Compound  Space group  Theory  Volume per atom [Å³ per atom]
IrTaO4  Cmmm, no. 65  r2SCAN  11.3
In7Ge3  I4/mmm  r2SCAN  25.4
CaTcSiO5  C2/c, no. 15  r2SCAN  11.9
BaNi2Fe8O13(TeO3)2  R3  r²SCAN+U+rVV10  12.5
Au2MnIn  Fm-3m  PBEsol  17.3
TiNbS  P4/nmm  r2SCAN  17.2
Mn4Ni2PdCu9  P4/mmm, no. 123  r2SCAN  12.3
Sr2Sc2O5  Pnma, no. 62  r2SCAN  14.4